In3AlP2As2 [P3m1] by MS0 -> energy of formation -0.33 eV/atom
Sn8S4SeTe3 [C2/m] by r2SCAN -> energy of formation -0.33 eV/atom